First-principles data

1. Ga3InAs3Sb at a strain of −2%: DFT-PBEsol formation energy with respect to the binary compounds 53.1 meV/atom
2. 1.05-micron-thick GeSi with 1E15/cm³ doping: DFT-PBEsol formation energy with respect to the binary compounds 14.4 meV/atom
3. 20 µm thick 2H-BP layer with a doping concentration of 2 × 10¹⁵ cm⁻³: DFT-PBEsol formation energy with respect to the binary compounds 7.2 meV/atom
4. 10 µm of 3C-C, doped to 5e16 cm⁻³: DFT-PBEsol formation energy with respect to the binary compounds 0.0 meV/atom
5. 0.5-micron-thick InP with 1E15/cm³ doping: DFT-PBEsol formation energy with respect to the binary compounds 0.0 meV/atom
6. 10 µm of 3C-AlGaN2, doped to 2e15 cm⁻³: DFT-PBEsol formation energy with respect to the binary compounds 16.0 meV/atom
7. 0.5-micron-thick In4AsP3 with 1E15/cm³ doping: DFT-PBEsol formation energy with respect to the binary compounds 4.5 meV/atom
8. 1.5-micron-thick GaP with 5E15/cm³ doping: DFT-PBEsol formation energy with respect to the binary compounds 0.0 meV/atom
9. 1.4 µm of Al4AsSb3, doped to 1e15 cm⁻³: DFT-PBEsol formation energy with respect to the binary compounds 23.0 meV/atom
10. 1.25-micron-thick Al3InP4 with 1E15/cm³ doping: DFT-PBEsol formation energy with respect to the binary compounds 8.6 meV/atom
11. GaIn3As4: DFT-PBEsol formation energy with respect to the binary compounds 13.2 meV/atom
12. Ga4AsSb3 at a strain of +0.3%: DFT-PBEsol formation energy with respect to the binary compounds 22.1 meV/atom
13. 20-µm-thick 4H-SiC layer with a doping concentration of 7 × 10¹⁵ cm⁻³: DFT-PBEsol formation energy with respect to the binary compounds 0.0 meV/atom
14. 0.7-micron-thick AlAs with 1E15/cm³ doping: DFT-PBEsol formation energy with respect to the binary compounds 0.0 meV/atom
15. 10 µm of 3C-BN, doped to 8e15 cm⁻³: DFT-PBEsol formation energy with respect to the binary compounds 0.0 meV/atom
16. 1 µm of AlInP2, doped to 1e15 cm⁻³: DFT-PBEsol formation energy with respect to the binary compounds 10.8 meV/atom